Calculated properties

Li4NiPtSe4 [Cm] | evGW0@PBEsol | computed bandgap energy 1.17 eV
V2Al [I4/mmm, No. 139], same cell size and shape as Nb2Al | DFT (LDA) | computed bandgap energy 0.00 eV
WV3O8 [Immm, No. 71] | DFT-PBEsol | computed bandgap energy 0.00 eV
Cu4Hg2SiGeS4Se4 [P1, No. 1] | DFT-PBEsol | computed bandgap energy 0.00 eV
B1 RbF | GLLB-SC | computed bandgap energy 11.37 eV; vs experiment: band gap 10.0 eV (approximate value)
NbWS2Se2 [Pm, No. 6], (001) plane strained biaxially by +0.8% | DFT (LDA) | computed bandgap energy 0.00 eV
Ba2PbZr3O9 [C2, No. 5] | DFT-PBEsol | computed bandgap energy 3.37 eV
Sr4ZnSi3 [Pmm2, No. 25] | DFT (LDA) | computed bandgap energy 0.00 eV
Al6N4PAs [P3m1, No. 156], same cell size and shape as Ga6N4PAs | N12 | computed bandgap energy 0.00 eV
Ag2InAsSe4 [I-4] | DFT-PBEsol | computed bandgap energy 0.66 eV
Sr3Ga3Ge2TaO14 [P321, No. 150] | r2SCAN+D3(BJ) | computed bandgap energy 4.33 eV
In3Ga4P6As [Cm, No. 8], (100) plane strained biaxially by -0.75% | DFT-r2SCAN | computed bandgap energy 1.41 eV